- hexagonal NaBC (11-20) surface (P6_3/mmc), 5.6 Å thick layer: HLE17 ionization energy 3.44 eV
- Ga5NAs4 (Imm2), (100) surface, 3.8 Å film: HSE ionization energy 6.04 eV